Simulation summary

compound  symmetry  system  theory  remark  result
NbMoS₂Se₂  P3m1, #156  -  GFN1-xTB (tight binding)  -  volume 17.9 Å³/atom
Ba2SrTi3O9  Pmm2  +2% uniaxial strain along [010]  rigid-ion Morse (force field)  doubtful  lowest optical phonon at the zone centre (negative if imaginary) 100.1 cm⁻¹